We ran r2SCAN+SOC on Lu5Sc3C6 in P1, #1 (remark: doubtful: it includes the strain energy of another functional's geometry) and found that its mixing energy relative to Sc4C3 and Lu4C3 in the I-43d structure is 9.696 meV atom⁻¹.